formula  symmetry  functional  crystallographic density D<sub>x</sub> [g/cm^3]  mean nearest-neighbor separation [Å]  lattice parameter a [Å]  lattice parameter c [Å]  average distance d<sub>avg</sub> from Co to the 8 nearest atoms [Å]  average distance d<sub>avg</sub> from Ir to the 8 nearest atoms [Å]
Co<sub>2</sub>IrAl<sub>3</sub>  P-3m1, no. 164  DFT (PBEsol)  8.964  2.465  4.082  5.021  2.495  2.522